Computed values

compound  space group  theory  remark  E_f [eV atom⁻¹]
Zr3C2N  P-3m1, #164  optB86b-vdW  -  -1.37
EuNi3  R-3m  DFT (PBEsol)  -  -0.13
Ti-Ir-Cu compound TiIrCu  I4mm, #107  DFT (PBEsol)  -  -0.48
cesium rubidium silver antimonide CsRbAgSb  P21/m, #11  SCAN+rVV10  -  -0.47
LaMg6Al2  P4/mmm  OFR2  -  -0.16
ordered NbSe0.5S1.5  Cm, #8  HSE06+D3(BJ)  -  -1.19
SrLiCu2  R-3m  r2SCAN meta-GGA  -  -0.01
Zr-Ag-In compound ZrAgIn2  P4/mmm, #123  LAK  doubtful: it includes the strain energy of another functional's geometry  -0.21
Au-Cu-Sn compound Au2CuSn  R3m, #160  r2SCAN+D3(BJ)-ATM  -  0.00
barium lanthanum ruthenium oxide Ba2LaRuO6  P-1, #2  WC  not the ground state; doubtful: it includes the strain energy of another functional's geometry  -2.55
Ga3AlSb3As  Pm, #6  MACE-MPA-0 (machine-learned potential)  -  -0.20
ordered MgSi0.5Sn0.5  I4/mmm, #139  r2SCAN meta-GGA  -  0.08